Simulation summary

O interstitial defect near the Al$_2$SiO$_5$–GaN(0001) interface, 0.0 Å into the amorphous Al2SiO5 from interface 2, the N face, (000-1), of GaN against Al2SiO5, bonded to 1 Al + 3 Ga at charge +2, bonded to 1 Ga + 2 Si at charge -2; HSE06 (remark: one site in one model; shallow levels aren't counted; includes a wider rearrangement of the stack; the defect moves or rebonds away from this site; its depth differs with its charge); stable charge with the Fermi level at the VBM of GaN: 2 e; stable charge with the Fermi level at the CBM of GaN: -2 e
amorphous In-Ga-Zn-O (In:Ga:Zn = 3:2:1), O atom (bonded to 2 In and 1 Ga; 3.11 Å from the defect) at an O vacancy holding one H (charge +1; as H on metal; the missing O was bonded to 3 In and 1 Ga; nearest metals In at 2.1 Å, In at 2.3 Å, In at 2.3 Å, Ga at 2.4 Å and Ga at 3.7 Å); r2SCAN (remark: such values missed their lab check; a learned potential made the glass); quadrupole coupling C_Q of ¹⁷O: 5.24 MHz; field-gradient asymmetry η: 0.20
inward diffusive transport of F at the mixed Ni–Si termination of NiSi(010), cell axes b < a < c, 1.7 F per nm², starting at the favoured surface site and ending at the favoured site ≤ 2.15 Å deep; BEEF-vdW on rescaled rev-vdW-DF2 geometries (remark: not checked against measurements; the saddle leads to a state with a displaced host atom); overall barrier (without zero-point energy): 3.97 eV
aqueous conversion of [Sc(NO3)(OH)(H2O)4]⁺ (distorted pentagonal bipyramidal, singlet, ligand bound by 2 O) to [Sc(NO3)(OH)(H2O)3]⁺ (octahedral, singlet, ligand bound by 2 O), balanced by liquid water; ligand, in any protonation state: nitrate; LC-ωPBE-D3(BJ)/SMD//B3LYP-D4 with no outer waters (remark: not checked against measurements); standard Gibbs energy change at 25 °C: 14.4 kJ/mol
the aqueous equilibrium [Co(C2H4NO2)2(H2O)2] + C2H4NO2⁻ ⇌ [Co(C2H4NO2)3]⁻ + 2 H2O, ligand, in any protonation state: glycinate; ωB97M-V/C-PCM//B3LYP-D4 with no outer waters (remark: the same calculation in ωB97M-V/SMD missed its lab check); log10 of the binding constant at 25 °C: 11.4
the aqueous cleavage of the Si-N bond of SiF3-N(SiH3)2 (a cluster model of silicon nitride) by F⁻, 2 further explicit waters, etchant at 1 mol/L, associative path; PBE0-D3(BJ)/SMD//B3LYP-D4 (remark: this method missed its lab check; no saddle was found, so a constrained structure stands in for it); Gibbs energy of the first transition state relative to the separated reactants (Si-F forms, 25 °C): 34.3 kJ/mol
SiO$_2$ on Si$_{0.5}$Ge$_{0.5}$(001) with the in-plane lattice parameter of the Si$_{0.5}$Ge$_{0.5}$ fixed to that of Si, Si dangling bond (backed by two Si and one Ge, a centre of the Pb family) near the interface, 0.9 Å into the Si0.5Ge0.5 from interface 1, total charge 0, reaction: Si• + NH3 → Si-NH2 + H; LC-ωPBE + transition-state theory with a kT/h prefactor (remark: one path at one site in one model; the bonds that change differ from those named; the released atom ends up bonded, not free; may include a change elsewhere in the stack; the products have a lower arrangement; not checked against measurements); log10 of the zero-point-corrected reverse rate per second (at 125 °C): 3.2; log10 of the zero-point-corrected reverse rate per second (at 400 °C): 7.4
amorphous In-Ga-Zn-O (In:Ga:Zn = 1:1:4), In atom (bonded to 5 O; 2.90 Å from the defect) at interstitial H (charge -1; as H on metal; nearest metals Zn at 1.6 Å, Zn at 1.7 Å, In at 2.9 Å, In at 2.9 Å and Zn at 3.0 Å); r2SCAN (remark: not checked against measurements; a learned potential made the glass; usually not the lowest form at this charge; without the cell's charged background, about 0.2 eV higher per unit of positive charge; with the core hole its sign may differ); initial-state In 1s binding-energy shift (relative to its element's mean in the defect-free film): -0.12 eV; initial-state In 1s binding-energy shift (relative to the same atom without the defect): 0.09 eV
amorphous In-Zn mixed oxide with a molar In-to-Zn ratio of 1:1, O atom (neighbours Zn at 1.87 Å (which has 3 O), Zn at 1.94 Å (4 O), Zn at 2.03 Å (4 O), Zn at 2.14 Å (4 O); 2.28 Å from the defect) at an O vacancy (charge +2; the missing O was bonded to 1 In and 2 Zn; nearest metals Zn at 2.1 Å, Zn at 2.1 Å, In at 2.5 Å, In at 3.4 Å and Zn at 3.5 Å), broadened by 1 eV, energy scale aligned to the experimental peak of ZnO; r2SCAN with a full core hole (remark: such values missed their lab check; a learned potential made the glass); onset of the O K-edge absorption (where the cross-section reaches 0.25 Mb): 531.56 eV; centroid of the O K-edge absorption (over 528 to 548 eV): 538.67 eV; peak energy of the O K-edge absorption (1st of 4 peaks): 532.9 eV; peak energy of the O K-edge absorption (2nd of 4 peaks): 535.0 eV; peak energy of the O K-edge absorption (3rd of 4 peaks): 540.4 eV; peak energy of the O K-edge absorption (4th of 4 peaks): 546.1 eV
homogeneous gas-phase silylation step VCl$_4$ + Si$_2$H$_6$ → V(SiH$_3$)Cl$_3$ + SiH$_3$Cl; ωB97X-D3(BJ); V-Cl distance (reacting bond in the first reactant): 2.12 Å; V-Cl Mayer bond order (reacting bond in the first reactant): 1.20; Hirshfeld charge on the V in the first reactant: 0.34 e; Si-Si distance (reacting bond in the second reactant): 2.33 Å; Si-Si Mayer bond order (reacting bond in the second reactant): 0.95; Hirshfeld charge on the Si at the reaction site in the second reactant: 0.2 e
amorphous In-Ga mixed oxide with a molar In-to-Ga ratio of 1:1, O atom (bonded to 1 In and 3 Ga; to 1 In and 2 Ga without the defect; 2.99 Å from the defect) at an O vacancy holding two H (charge 0; as two H on metals; the missing O was bonded to 2 In and 1 Ga; nearest metals Ga at 1.7 Å, In at 2.2 Å, In at 2.2 Å, In at 3.6 Å and Ga at 3.7 Å); r2SCAN (remark: not checked against measurements; a learned potential made the glass; with the core hole its sign may differ); initial-state O 1s binding-energy shift (relative to its element's mean in the defect-free film): -0.07 eV; initial-state O 1s binding-energy shift (relative to the same atom without the defect): 0.10 eV
amorphous In-Ga mixed oxide with a molar In-to-Ga ratio of 1:5, Ga atom (bonded to 4 O; 2.74 Å from the defect) at an O vacancy (charge +2; the missing O was bonded to 2 Ga; nearest metals Ga at 2.7 Å, Ga at 2.7 Å, Ga at 2.9 Å, Ga at 2.9 Å and Ga at 3.4 Å); HSE06 on r2SCAN geometries (remark: such values missed their lab check; a learned potential made the glass; includes a lasting rearrangement of the glass; the sign means little, as η is near 1); quadrupole coupling C_Q of ⁷¹Ga: -33.2 MHz
Ta (space group Im$\bar{3}$m), random distribution of Ag on the Ta sublattice, N$_{defects}$/N$_{sites}$ = 3.0/100; r2SCAN on PBEsol geometries; rough share of the projected density of states at the Fermi level (on Ta): 99 %; rough share of the projected density of states at the Fermi level (on Ag): 1 %
α-cristobalite SiO2(101) with 4.9 single silanols per nm², reaction O-Ni(C5H5)* + H2O + H2O → O-Ni(OH)* + CpH + H2O (co-reactant's ligand exchange; following O-H* + NiCp2 → O-Ni(C5H5)* + CpH; the grafted Ni is bonded to one O of the surface), 1.63 nm² cell; r2SCAN+rVV10; H-O distance at the transition state (a bond that the reaction forms): 1.01 Å; H-C distance at the transition state (a bond that the reaction forms): 1.44 Å; Ni-O distance at the transition state (a bond that the reaction forms): 1.87 Å; O-H distance at the transition state (a bond that the reaction breaks, shorter of two): 1.25 Å; O-H distance at the transition state (a bond that the reaction breaks, longer of two): 1.65 Å; Ni-C distance at the transition state (a bond that the reaction breaks, shortest of 5): 2.01 Å
gallium nitride GaN, fluorine substitutional on nitrogen paired with a sulfur substitutional on nitrogen (F$_\text{N}$–S$_\text{N}$), spin state with total moment 1 μB for defect charge +2 and 0 μB for defect charge +1; DD-r2SCAN (remark: one charge is never the lowest (negative U); the pair isn't bound at some charges; such values missed their lab check); vertical emission energy if radiative (electron capture at charge +2): 0.74 eV; vertical photoionization energy (electron release from charge +1): 2.93 eV; vertical emission energy if radiative (hole capture at charge +1): 0.76 eV; vertical photoionization energy (hole release from charge +2): 2.95 eV
hafnium oxide HfO$_2$ (space group Pca2$_1$), nitrogen substitutional on oxygen (N$_\text{O}$), charge +1, at a 3-fold site of O, C1 symmetry, local vibrational mode: the only one; r2SCAN (remark: may lie within the host's longitudinal optical band); share of the mode's kinetic energy (on the defect's N): 0.39; share of the mode's kinetic energy (on an O 1.55 Å from the defect's N): 0.33
a shorted capacitor of polar (Pca21) Hf0.5Zr0.5O2 (001) between N-ended TiN(111) electrodes, 6 cation planes thick, ordered alloy, rock-salt TiN strained to fit the film, abrupt single-domain model, polarization counted from cubic fluorite, at the interface that the polarization points away from; r2SCAN+rVV10 (remark: not checked against measurements; an electrode reconstructed); distance from the film's outermost cations to the electrode's first plane: 3.68 Å; buckling of the electrode's first plane: 0.27 Å; Bader charge of the nearer half of the electrode: 2.81 e/nm²; mean Bader charge of the film's outermost O: -1.28 e; greatest height of the film's O beyond its outermost cations: 1.39 Å
CuAl2 (space group I4/mcm), interstitial N next to a vacancy of Cu; PBEsol + defect scattering theory (remark: not checked against measurements); residual resistivity in the dilute limit (averaged over directions): 12.1 μΩ cm per at.%
fluorinated hexagonal La2O3(0001), with 15.0 F per nm², band of the symmetric La-F stretch of F bonded to two La (mixed with the antisymmetric La-F stretch of F bonded to four La; antisymmetric La-F stretch of F bonded to three La; one mode per cell), 1.2 nm² supercell; r2SCAN+rVV10 (remark: one of several forms of this termination); mean length of the stretching bonds: 2.321 Å; Cartesian force constant between the bond's two atoms (along the bond): 5.3 eV/Å²
Ni-for-P substitution in suspended monolayer black phosphorus; dielectric-dependent range-separated hybrid r2SCAN; most stable charge with Fermi level in mid gap: 0.00 e; highest stable charge: 0.00 e; lowest stable charge: -1 e
beta-Ga$_2$O$_3$, beryllium substitutional on gallium paired with a lithium substitutional on gallium (Be$_\text{Ga}$–Li$_\text{Ga}$), lowest formation energy configuration for each q; DD-r2SCAN (remark: not checked against measurements); relaxation volume (charge -2, Fermi level at the valence band top): -2.5 Å³; relaxation volume (charge -2, Fermi level at the conduction band bottom): -16.9 Å³
Ni2Si (space group Pnma), Y on Si's site; optB86b-vdW on r2SCAN geometries (remark: not checked against measurements); solution energy (against bulk Y and bulk Si): 1.74 eV
rutile O$_2$Ti (space group P4$_2$/mnm), gallium substitutional on titanium paired with a gallium substitutional on titanium (Ga$_\text{Ti}$–Ga$_\text{Ti}$), charge -1, spin 1/2, about C2 symmetry, nucleus: Ti with 6 O at 1.92 to 2.01 Å, 4.53 Å from the atom with the most spin, mean of 2 alike; DD-PBE0 on HSE06 geometries (remark: this charge is never the stable one); isotropic ⁴⁷Ti hyperfine coupling a: -0.31 MHz; axial ⁴⁷Ti hyperfine coupling b (A∥ = a + 2b): -0.12 MHz; quadrupole coupling eQVzz/h of ⁴⁷Ti: -19.9 MHz; net spin on the atom (in its Voronoi cell): 0.000 electrons
corundum (Al$_2$O$_3$), magnesium substitutional on aluminum paired with an yttrium substitutional on aluminum (Mg$_\text{Al}$–Y$_\text{Al}$), charge -1, atom: Y with 6 O at 2.04 to 2.31 Å, part of the defect; PBEsol ΔSCF on r2SCAN geometries (remark: such values missed their lab check, which had only other elements); core-level Y 3d binding-energy shift (relative to Y on Al's site at charge 0): -0.51 eV
amorphous Ga-Zn mixed oxide with a molar Ga-to-Zn ratio of 1:2, Zn atom (bonded to 5 O; 3.25 Å from the defect) at interstitial H (charge -1; as a hydroxyl; nearest metals Zn at 2.4 Å, Zn at 2.4 Å, Ga at 2.5 Å, Zn at 2.9 Å and Zn at 3.1 Å); r2SCAN (remark: not checked against measurements; a learned potential made the glass; metals trap two of the electrons, and in HSE06 such forms are almost never as stable as charge +1; includes a lasting rearrangement of the glass; without the cell's charged background, about 0.2 eV higher per unit of positive charge; with the core hole its sign may differ); initial-state Zn 1s binding-energy shift (relative to its element's mean in the defect-free film): -0.69 eV; initial-state Zn 1s binding-energy shift (relative to the same atom without the defect): -0.17 eV
parallel bilayer CaBr$_2$ (CdI$_2$ prototype) in the eclipsed AA stacking AbC AbC, stacking order: bottom → top, anions: uppercase; optB86b-vdW (remark: not checked against measurements); interlayer shear mode of rigid layers: 15.2 cm-1; interlayer breathing mode of rigid layers: 29.6 cm-1
the gas-phase addition MoO2Cl2 + SiCl(CH3)3 → MoO(Si(CH3)3(O))Cl3; transition-state theory with Eckart tunneling on ωB97M-V//ωB97X-D3(BJ) (remark: not checked against measurements; may be far slower at low pressure); log10 of the reaction probability per collision (100 °C, high-pressure limit): -18.4; log10 of the reaction probability per collision (200 °C, high-pressure limit): -15.9; log10 of the reaction probability per collision (300 °C, high-pressure limit): -14.2; log10 of the reaction probability per collision (400 °C, high-pressure limit): -13.0
Si(100)-(2×1) with one OH and one H on each dimer, all OH on the same side of the dimer row, etch step (*Si)2(*SiH)Si(OH) + HF(g) + HF(g) → (*Si)2SiF(OH) + *SiH2 + HF(g) (HF breaking the Si-Si dimer bond, with a second HF as the proton's relay), surface unit cell of 1.18 nm²; r2SCAN+rVV10 (remark: this method missed its lab check on barriers; a higher saddle may lie on the way; the surface is metastable, as it has a lower form); activation barrier (from the adsorbed state): 1.93 eV; transition-state energy (relative to the separated reactants): 0.44 eV; reverse barrier (from the adsorbed products): 2.43 eV
aluminum nitride AlN, scandium substitutional on aluminum paired with a silicon substitutional on aluminum (Sc$_\text{Al}$–Si$_\text{Al}$), charge 0, spin 1/2, about C1 symmetry, nucleus: N with 4 Al at 1.86 to 1.90 Å, 3.58 Å from the atom with the most spin; HSE06; net p spin on the atom (in its PAW sphere): 0.026 electrons
2H-MoTe2 (space group P63/mmc), Zn on Mo's site; r2SCAN+rVV10 (remark: this charge state isn't settled); Bader charge of the Zn atom (defect charge +1): 0.43 e; Bader charge of the Zn atom (defect charge 0): 0.40 e; Bader charge of the Zn atom (defect charge -1): 0.46 e; Bader charge of the Zn atom (defect charge -3): 0.59 e
Cu (space group Fm-3m), cleavage through a sheet of In on Cu sites in the (111) plane, 9.04 In per nm² or 1 per 2 primitive cells of the plane, neutral cell, cut between atomic planes 2.06 Å apart, with In on the relaxed surface after cleaving; r2SCAN; work function (of the face with In): 4.01 eV
magnesium oxide MgO, lithium substitutional on magnesium (Li$_\text{Mg}$), charge +1, spin 1, about Cs symmetry, nucleus: Mg with 6 O at 2.01 to 2.23 Å, 2.23 Å from the atom with the most spin, mean of 2 alike; PBEsol on HSE06 geometries (remark: HSE06, which gave the structure, may spread the hole too far); quadrupole coupling eQVzz/h of ²⁵Mg: 1.86 MHz; net spin on the atom (in its Voronoi cell): 0.003 electrons